First-principles data

Task: estimate the r²SCAN result for Ga3ZnPt4Ca2 (#115).
Answer: cell volume per atom 18.5 Å3/atom

Task: estimate the r²SCAN result for Pt6NiMo (#12).
Answer: cell volume per atom 14.8 Å3/atom